{"formula": "C8H10CuNS", "sg": "R3, No. 146", "xc": "r²SCAN+rVV10", "Pugh ratio (K/G)": 2.16, "v_l [km s⁻¹]": 3.33, "transverse elastic wave velocity v_t [km s⁻¹]": 1.78, "mean sound speed [km s⁻¹]": 1.99, "Debye temperature [K]": 278, "minimum lattice thermal conductivity κ_min [W m⁻¹ K⁻¹]": 0.84}
{"formula": "F2FeS6", "sg": "P-1, No. 2", "xc": "r²SCAN+rVV10", "Pugh ratio (K/G)": 1.71, "v_l [km s⁻¹]": 3.78, "transverse elastic wave velocity v_t [km s⁻¹]": 2.17, "mean sound speed [km s⁻¹]": 2.41, "Debye temperature [K]": 271, "minimum lattice thermal conductivity κ_min [W m⁻¹ K⁻¹]": 0.65}